[strained cells' stresses (r²SCAN)] half-Heusler TiCoSb (F-43m): P-wave modulus M as provided to AMSET = 267 GPa
[DFT-LDA] Sc2Os3Al (P63/mmc): shear elastic modulus = 55 GPa, modulus of elasticity = 153 GPa
[r²SCAN+rVV10] LaInSb2 (P21/m): bulk modulus B = 58 GPa
[r²SCAN] V2Mo3 (02-21) surface (R-3m): surface energy per unit area = 3.3 J m⁻²
[GGA-PBEsol] ReRuSi2 (Fm-3m): mass per unit volume = 11.26 g/cc, Fermi-level density of states = 0.52 per eV per atom
[r²SCAN] BaSr2Al2Ge2 (Immm): net spin moment = 0.0 μB/atom
[r²SCAN+rVV10] Bi2SeS2 (R3m): shear elastic modulus = 21 GPa, modulus of elasticity = 53 GPa
[r²SCAN+rVV10] Li3P (P63/mmc): ΔHf = -0.7 eV/atom
[HSEsol] SiB4Se4 (I-4): calculated E_gap = 1.9 eV
[r²SCAN+D4] LiCuTe (R-3m): ΔHf = -0.5 eV/atom
[r²SCAN] Rb2Sn2O3 (Pnma): net spin moment = 0.0 μB/atom
[r²SCAN+rVV10] BiSbTe4 (Cm): bulk modulus B = 25 GPa